{"formula": "(0001) surface of β-Si3N4 with NH2 and NH coverages of 6.0 and 6.0 nm⁻²", "case": "surface N atom (bonded to 2 Si, and to Hf of the adsorbate; 1.4 Å below the adsorbate-free surface's top heavy atom) beside the adsorbed product of the step N-H* + Hf(OMe)4 → N-Hf(OMe)3* + MeOH, surface coverage 0.67 nm⁻²", "xc": "r2SCAN on r2SCAN+rVV10 geometries", "remark": "the product may have lower forms", "ground-state QTAIM charge of N [e]": -2.17, "Bader charge on core-ionised N, counting the hole's positive charge [e]": -1.64}